First-principles data

Tl2LaAg2Te4 (#12) | r²SCAN+rVV10 | net moment 0.00 μB/atom
Cu3TiSe4 (#215) | r2SCAN | volume 22.3 Å³/atom
Pd3Bi2As (#36), (310) slab | r2SCAN | work function 4.38 eV
K4Fe2O5 (P21/c) | r²SCAN+U | computed least direct gap 3.29 eV
Pb5TeS4 (R-3m) | r²SCAN+rVV10 | volume 27.7 Å³/atom
NdB6 (Pm-3m), (111) surface | r2SCAN | surface energy 1.55 J/m2
CaHgPb (P63/mmc) | r²SCAN+rVV10 | density 9.01 g/cm³ | energy above competing phases 98 meV/atom | cohesive energy 2.45 eV/atom | states at Fermi level 0.37 per eV per atom
Ca3AlAs3 (#62) | an optimally tuned hybrid (PBE-based, with a spin-orbit correction) | computed excess of the least direct gap over the band gap, by the optimally tuned hybrid 0.00 eV
Cu5Cr2O10 (#2) | r²SCAN+U | energy of formation -1.16 eV/atom
KCd(NO2)3 (#146) | r²SCAN+rVV10 | computed band gap 2.61 eV
Ba3YMg4 (#123) | r2SCAN | volume 37.6 Å³/atom
K2Ti2O5 (#12) | r²SCAN+rVV10 | net moment 0.00 μB/atom